First-principles data

Task: estimate the RPBE result for Co diffusion via vacancies in face-centered cubic Co (path: a nearest-neighbour hop).
Answer: diffusion energy barrier 0.97 eV

Q: What does RPBE on r2SCAN geometries give for Al migration by the vacancy mechanism in MoSi2 in I4/mmm (on Si's site, paired with a vacancy of Si) (remark: not checked against measurements; activation energies built on it missed their lab check)?
A: The migration barrier within the (001) plane is 0.52 eV, the Em (3D), upper bound is 1.70 eV and the E_saddle,max (solute hops) − E_min (solute–vacancy pair) is 0.45 eV.

Q: What does PBEsol give for the Si adatom on Ca-terminated CrB-type CaSi(010) (ideal cut, lowest-energy termination) (remark: the same calculation in r2SCAN missed its lab check on pure metals' adatoms)?
A: The migration energy along [001] is 1.10 eV, the Ea of diffusion ∥ [001], formation energy included, stoichiometric crystal at 300 °C is 1.70 eV, the migration barrier perpendicular to [001] is 1.35 eV and the ΔEf + ΔEm for diffusive transport perpendicular to [001], stoichiometric crystal at 300 °C is 1.95 eV.

Task: estimate the RPBE result for a vacancy on the hcp Ru(11-21) surface (unreconstructed surface, larger 140-site supercell) (remark: the same calculation in r2SCAN missed its lab check on pure metals' adatoms; this ideal face wouldn't be stable in equilibrium).
Answer: migration energy along [1-10] 1.16 eV and migration barrier perpendicular to [1-10] 1.16 eV

Task: estimate the HSE06 result for diffusion of the Al vacancy in bulk corundum Al2O3 (with charge -3) (remark: not checked against measurements; no finite-size charge correction).
Answer: energy barrier for migration 2.20 eV

Task: estimate the r2SCAN result for vacancy-assisted Ru migration in Ti2AlC in #194 (Al-site substitutional–vacancy pair, vacancy also on the Al site) (remark: not checked against measurements; a lower path may be missing; activation energies built on it missed their lab check).
Answer: migration barrier within the (001) plane 0.87 eV and E_saddle,max (solute hops) − E_min (solute–vacancy pair) 0.52 eV

Q: What does HSE06 give for He interstitial migration in Ge (path: the lowest for long-range travel, charge 0)?
A: The diffusion energy barrier is 0.60 eV.

Task: estimate the PBEsol on r2SCAN geometries result for Ta migration by the vacancy mechanism in NiAl in Pm-3m (on Ni's site, paired with a vacancy of Ni) (remark: not checked against measurements; an upper bound; activation energies built on it missed their lab check).
Answer: migration barrier in all three dimensions 2.66 eV and E_saddle,max (solute hops) − E_min (solute–vacancy pair) 1.57 eV